First-principles data

Formula & Symmetry & Case & Functional & Vacuum work function [eV] \\
\hline
In$_{9}$KNi$_{2}$ & P6/mmm & (20$\bar{2}$1) surface, NM calculation & DFT (r2SCAN) & 3.9 \\
HfTi2Nb4Mo & C2/m & (001) surface & DFT (r2SCAN) & 4.1 \\